First-principles data

Calculations on the barium cadmium lead oxide BaCdPbO4 (I4mm) with DFT-PBE yield a density of 7.351 g/cc, a ⟨dNN⟩ of 2.183 Å, an a-axis length of 4.322 Å, a lattice parameter c of 12.60 Å, a mean separation ⟨d⟩ between barium and its 9 closest neighbors of 2.925 Å and a mean separation ⟨d⟩ between cadmium and its 9 closest neighbors of 2.842 Å. Calculations on the (10-10) face of Ti2CN (P-3m1) (10.4 Å slab) with RPBE yield a N(E) within ~0.2 eV of EF of 0.567 states/eV per atom.